We ran r2SCAN+rVV10 on a surface Ru atom (bonded to 9 Ru, and to O of the adsorbate; 1.2 Å below the adsorbate-free surface's top heavy atom) beside intact adsorbed MeSO3H on Ru(0001), with a quarter layer of O in hcp hollows (2×2) (coverage 0.99 per nm²) (remark: at best metastable, as a reacted form is lower) and found that its shortest Ru–Ru bond is 2.57 Å, its longest Ru–Ru bond length is 2.72 Å and its interatomic distance of the Ru-O bond (substrate to adsorbate) is 2.17 Å.